Q: What does LDA give for wurtzite-type AlN with magnesium substituted on 8.33% and titanium on 8.33% of the cation sites ((0001) film at -2% biaxial strain, one quasi-random Al40Mg4Ti4N48 cell, single domain) (remark: not checked against measurements)?
A: The piezoelectric stress constant e33 is 1.54 C/m2, the piezoelectric stress constant e31 is -0.77 C/m2, the piezoelectric stress constant e15 is -0.45 C/m2 and the e31,eff of a substrate-clamped thin film is -1.31 C/m2.

Q: What does PBEsol give for La-doped wurtzite AlN with La on 16.7% of cation sites ((0001) film at +1% biaxial strain, one quasi-random Al40La8N48 cell, single domain) (remark: not checked against measurements)?
A: The piezoelectric stress constant e33 is 1.49 C/m2, the piezoelectric stress constant e31 is -0.59 C/m2, the piezoelectric stress constant e15 is -0.52 C/m2 and the e31,eff of a substrate-clamped thin film is -1.15 C/m2.

Task: estimate the r2SCAN+rVV10 result for HfO2 (polar orthorhombic Pca2₁) doped with Sr on 3.12% of the cation sublattice and charge-balanced by vacancies on 1.56% of O sites ((001) film at -2% biaxial strain, one quasi-random Hf31SrO63 cell, single domain, axis 1 the long one and 3 along the polarization as counted from fluorite) (remark: not checked against measurements).
Answer: piezoelectric stress constant e33 -0.89 C/m2, piezoelectric stress constant e31 -0.83 C/m2, piezoelectric stress constant e32 -1.60 C/m2, piezoelectric stress constant e15 -0.05 C/m2 and piezoelectric stress constant e24 0.68 C/m2

Q: What does PBEsol give for wurtzite ZnO with Ca on 8.33% of the cation sites ((0001) film at +1% biaxial strain, one quasi-random Zn44Ca4O48 cell, single domain) (remark: not checked against measurements)?
A: The piezoelectric stress constant e33 is 1.56 C/m2, the piezoelectric stress constant e31 is -0.55 C/m2, the piezoelectric stress constant e15 is -0.42 C/m2 and the e31,eff of a substrate-clamped thin film is -1.52 C/m2.

Q: What does HSE06 give for Pca2₁ Hf0.5Zr0.5O2 with Al on 6.25% and W on 3.12% of the cation sites (stress-free, one quasi-random Zr15Hf14Al2WO64 cell, single domain, axis 1 the long one and 3 along the polarization as counted from fluorite) (remark: not checked against measurements)?
A: The piezoelectric stress constant e33 is -2.04 C/m2, the piezoelectric stress constant e31 is -3.23 C/m2, the piezoelectric stress constant e32 is -1.87 C/m2, the piezoelectric stress constant e15 is -0.61 C/m2 and the piezoelectric stress constant e24 is 0.63 C/m2.

Q: What does HSE06 give for germanium-doped wurtzite Al0.75Sc0.25N (6.25% of the cation sites) with 2.08% compensating cation vacancies (stress-free, one quasi-random Al32Sc12Ge3N48 cell, single domain) (remark: not checked against measurements)?
A: The piezoelectric stress constant e33 is 2.16 C/m2, the piezoelectric stress constant e31 is -0.56 C/m2, the piezoelectric stress constant e15 is -0.28 C/m2 and the e31,eff of a substrate-clamped thin film is -1.61 C/m2.

Task: estimate the LDA result for wurtzite-type AlN with zinc substituted on 8.33% and silicon on 8.33% of the cation sites ((0001) film at -1% biaxial strain, one quasi-random Al40Zn4Si4N48 cell, single domain) (remark: not checked against measurements).
Answer: piezoelectric stress constant e33 1.36 C/m2, piezoelectric stress constant e31 -0.70 C/m2, piezoelectric stress constant e15 -0.43 C/m2 and e31,eff of a substrate-clamped thin film -1.10 C/m2

Q: What does HSE06 give for polar orthorhombic (Pca21) ZrO2 with S on 3.12% of the anion sites (stress-free, Zr32O62S2 cell, single domain, axis 1 the long one and 3 along the polarization as counted from fluorite) (remark: not checked against measurements)?
A: The piezoelectric stress constant e33 is -1.52 C/m2, the piezoelectric stress constant e31 is -1.85 C/m2, the piezoelectric stress constant e32 is -1.87 C/m2, the piezoelectric stress constant e15 is -0.30 C/m2 and the piezoelectric stress constant e24 is 0.65 C/m2.

Task: estimate the PBEsol result for Hf0.5Zr0.5O2 (polar orthorhombic Pca2₁) doped with Y on 6.25% of the cation sublattice and charge-balanced by vacancies on 1.56% of O sites (stress-free, one quasi-random Hf15Zr15Y2O63 cell, single domain, axis 1 the long one and 3 along the polarization as counted from fluorite) (remark: not checked against measurements).
Answer: piezoelectric stress constant e33 -1.32 C/m2, piezoelectric stress constant e31 -1.22 C/m2, piezoelectric stress constant e32 -1.48 C/m2, piezoelectric stress constant e15 -0.19 C/m2 and piezoelectric stress constant e24 0.69 C/m2

Task: estimate the r2SCAN result for polar orthorhombic (space group No. 29) HfO2 co-substituted with Al (12.5% of cation sites) and Ge (6.25% of cation sites) plus compensating O-site vacancies (3.12% of O sites) (stress-free, one quasi-random Hf26Al4Ge2O62 cell, single domain, axis 1 the long one and 3 along the polarization as counted from fluorite) (remark: not checked against measurements; the polar phase is strongly distorted).
Answer: piezoelectric stress constant e33 -1.01 C/m2, piezoelectric stress constant e31 -1.44 C/m2, piezoelectric stress constant e32 -1.06 C/m2, piezoelectric stress constant e15 -0.40 C/m2 and piezoelectric stress constant e24 0.27 C/m2

Task: estimate the r2SCAN result for wurtzite AlN with Zn on 18.8% of the cation sites and compensating vacancies on 6.25% of the N sites (stress-free, one quasi-random Al39Zn9N45 cell, single domain) (remark: not checked against measurements).
Answer: piezoelectric stress constant e33 1.35 C/m2, piezoelectric stress constant e31 -0.48 C/m2, piezoelectric stress constant e15 -0.28 C/m2 and e31,eff of a substrate-clamped thin film -0.91 C/m2

Task: estimate the LDA result for wurtzite Al0.75Sc0.25N co-doped with Zn on 4.17% of cation sites and O on 4.17% of anion sites (stress-free, one quasi-random Al34Sc12Zn2N46O2 cell, single domain) (remark: not checked against measurements).
Answer: piezoelectric stress constant e33 2.48 C/m2, piezoelectric stress constant e31 -0.76 C/m2, piezoelectric stress constant e15 -0.31 C/m2 and e31,eff of a substrate-clamped thin film -2.21 C/m2

Q: What does r2SCAN give for wurtzite-type GaN with zinc substituted on 16.7% and tin on 16.7% of the cation sites (stress-free, one quasi-random Ga32Zn8Sn8N48 cell, single domain) (remark: not checked against measurements)?
A: The piezoelectric stress constant e33 is 0.87 C/m2, the piezoelectric stress constant e31 is -0.46 C/m2, the piezoelectric stress constant e15 is -0.31 C/m2 and the e31,eff of a substrate-clamped thin film is -0.70 C/m2.

Q: What does LDA give for wurtzite GaN with Gd on 8.33% of the cation sites ((0001) film at +2% biaxial strain, one quasi-random Ga44Gd4N48 cell, single domain) (remark: not checked against measurements)?
A: The piezoelectric stress constant e33 is 1.41 C/m2, the piezoelectric stress constant e31 is -0.36 C/m2, the piezoelectric stress constant e15 is -0.21 C/m2 and the e31,eff of a substrate-clamped thin film is -0.82 C/m2.

Task: estimate the PBEsol result for wurtzite-type GaN with strontium substituted on 8.33% and germanium on 8.33% of the cation sites (stress-free, one quasi-random Ga40Sr4Ge4N48 cell, single domain) (remark: not checked against measurements).
Answer: piezoelectric stress constant e33 0.89 C/m2, piezoelectric stress constant e31 -0.28 C/m2, piezoelectric stress constant e15 -0.33 C/m2 and e31,eff of a substrate-clamped thin film -0.55 C/m2

Q: What does r2SCAN give for polar orthorhombic (Pca21) HfO2 with In on 6.25% of the cation sites and compensating vacancies on 1.56% of the O sites ((001) film at 0% biaxial strain, one quasi-random Hf30In2O63 cell, single domain, axis 1 the long one and 3 along the polarization as counted from fluorite) (remark: not checked against measurements)?
A: The piezoelectric stress constant e33 is -1.09 C/m2, the piezoelectric stress constant e31 is -1.62 C/m2, the piezoelectric stress constant e32 is -1.23 C/m2, the piezoelectric stress constant e15 is -0.20 C/m2 and the piezoelectric stress constant e24 is 0.59 C/m2.